First-principles data

Sr2FeO3Cl in P4/nmm, (100) surface, 7.7 Å film | HSEsol (remark: not the ground state) | net magnetization 0.71 μB/atom
tetragonal CoRuGeSi(110) surface in P4mm, no. 99, 6.6 Å film | PBEsol | net magnetization 0.14 μB/atom
tetragonal Ba$_{2}$ZrMnO$_{6}$ in P4/mmm, no. 123 | HSE06 (remark: not the ground state) | net magnetization 0.30 μB/atom
tetragonal Ag₂PrSi₂(100) surface in I4/mmm, 4.2 Å film | PBE | net magnetization 0.46 μB/atom